crystal, space group, system, functional, remark, result
reaction CH3C(CH2)C(CH2)(CH3)O* → dmbd* + O* on Ru(0001), -, "dmbd: 2,3-dimethylbutadiene", optB88-vdW//rev-vdW-DF2, the same calculation in rev-vdW-DF2 missed its lab check, "intrinsic activation energy of the surface step, from the adsorbed reactant 0.37 eV"
wurtzite ZnO, -, "copper substituting for zinc adjacent to the hydrogen interstitial, charge +1, spin 1/2, about Cs symmetry, nucleus: Zn with 4 O at 1.96 to 2.02 Å, 3.04 Å from the atom with the most spin, mean of 2 alike", DD-PBE0 on HSE06 geometries, the isotropic part lacks core polarization, a_iso(⁶⁷Zn) -2.25 MHz; ⁶⁷Zn anisotropic hyperfine constant b (A∥ = a + 2b) -0.23 MHz
rutile TiO2, P42/mnm, "Cu on Ti's site, charge -1, spin 1, about D2h symmetry, nucleus: Cu with 6 O at 1.99 Å, part of the defect and with the most spin", PBEsol on HSE06 geometries, "transition-metal guests' couplings missed their lab check; the orbital term is left out, and may be large", b(⁶³Cu) in A∥ = a + 2b -12.1 MHz
the gas-phase dissociation WCl5(AsH3) → WCl4(AsH3) + Cl, -, -, B2GP-PLYP-D3(BJ)//ωB97X-D3(BJ), not checked against measurements, BDE(0 K) 2.77 eV
[Ta(O₂)(OH)₃(H₂O)₂](aq), -, "distorted pentagonal bipyramidal, singlet, ligand bound by 2 O; ligand, in any protonation state: peroxide", ωB97M-V/SMD//B3LYP-D4 with no outer waters, -, lowest Wiberg bond order from Ta to the ligand's O 0.73; highest Wiberg bond order from Ta to the ligand's O 0.76; lowest Wiberg index between tantalum and a hydroxo ligand 0.79; highest Wiberg bond index (WBI) between Ta and a hydroxide ligand 0.84; lowest Ta–OH2 Wiberg bond index 0.28; maximum Ta–OH₂ Wiberg bond index 0.29
"shorted metal/GaN/metal structure ((0001)-oriented wurtzite film, Hf(0001) electrodes)", -, "8 cation planes thick, hcp Hf strained to fit the film, single domain, at the interface that the polarization points away from", r²SCAN+rVV10, not checked against measurements; an interface reacted, areal density of N(film)–Hf(electrode) contacts 68.5 per nm²; shortest N(film)–Hf(electrode) distance 2.22 Å; average length of interfacial contacts between N atoms of the film and Hf atoms of the electrode 2.24 Å; areal density of Ga(film)–Hf(electrode) contacts 34.2 per nm²; shortest Ga(film)–Hf(electrode) distance 2.80 Å; average length of interfacial contacts between Ga atoms of the film and Hf atoms of the electrode 2.81 Å
tetragonal (P42/nmc) HfO2 with La on 6.25% of the cation sites and compensating vacancies on 1.56% of the O sites, -, "clamped to the polar phase's (111) plane at +1% biaxial strain, in its own lowest orientation, one quasi-random Hf30La2O63 cell", HSE06 on r²SCAN+rVV10 geometries, "not checked against measurements; the tetragonal cell is distorted, and is tetragonal only on average", theoretical E_g (counting any defect levels) 5.96 eV
Al(CH₃CH(CH₂)CH₃)Cl₂ adsorbate on Al₃Sc(111) with mixed Al/Sc termination, -, -, RPBE//rev-vdW-DF2, the same calculation in rev-vdW-DF2 missed its lab check, "ΔE_ads (negative for stable adsorption) -0.61 eV; formation energy referenced to solid Al and gas-phase CH₄, HCl and H₂ 0.44 eV"